Crystal; Case; Theory; Remark; Result
bcc Mo(110) after random deposition of 8.0 N atoms/nm² and subsequent annealing; averaged over 2 independent structures, in-plane cell area 112 Å²; LAK + Boltzmann transport; the same calculation in r2SCAN missed its lab check; "diffusivity of surface scattering, 1 - p (0 if perfectly specular) 0.700; dρ/d(1/t) per surface in the thick-film limit, averaged over transport directions 7.62 μΩ cm nm; thickness-normalised excess resistivity Δρ·d for one surface of a thick film, current in the [001] direction 9.24 μΩ cm nm; thickness-normalised excess resistivity Δρ·d for one surface of a thick film, current in the [11̄0] direction 6.01 μΩ cm nm"
gaseous Ti(CH2SiMe3)Cl3; name: trichloro(trimethylsilylmethyl)titanium; ωB97M-V//ωB97X-D3(BJ); the ion is at best metastable; energy of the optimised cation relative to the vertically ionised molecule -0.74 eV
a-In–Ga–Zn–O with cation ratio In:Ga:Zn = 1:4:1; "Ga atom (neighbours O at 1.79, 1.88 and 1.92 Å; nearest metal In at 3.12 Å; 1.79 Å from the defect) with the most spin in its sphere at an O vacancy (charge +1; the missing O was bonded to 1 In and 2 Ga; nearest metals In at 1.4 Å, Ga at 1.8 Å, Ga at 3.2 Å, Ga at 3.3 Å and Ga at 3.4 Å)"; r²SCAN; "a learned potential made the glass; this form is never the stable one in HSE06"; "s-orbital spin population in the atom's PAW sphere 0.058 electrons; p component of the local spin magnetization in the PAW sphere 0.079 electrons; on-site d spin population (PAW sphere) 0.012 electrons"
amorphous In-Ga-Zn oxide (In:Ga:Zn = 3:2:1); O atom (bonded to 1 In and 2 Ga at 1.88 to 2.17 Å), defect-free, quenched sample 1; LAK on r2SCAN geometries; "such values missed their lab check; a learned potential made the glass"; oxygen-17 quadrupolar coupling C_Q 3.65 MHz